Computed values

r²SCAN run on Sn in Cmmm (remark: doubtful) finished: electronic DOS in a window of about ±0.2 eV centered on the Fermi energy = 0.563 states/eV per atom
GFN1-xTB (tight binding) run on ordered Ge0.5Si3Sn0.5C3 in R3m, +2% uniaxial strain along [11-20] finished: computed band gap = 0.00 eV
optB88-vdW run on PtS2 in P-3m1, +1% uniaxial strain along [1-100] finished: ΔE vs. the undeformed cell = 0.926 meV per atom, applied uniaxial stress (σ > 0 for tension) = 1.592 GPa
PET-OMat-S (machine-learned potential) run on TiCs4GeCl12 in R-3m finished: formation energy from the elements = -1.83 eV/atom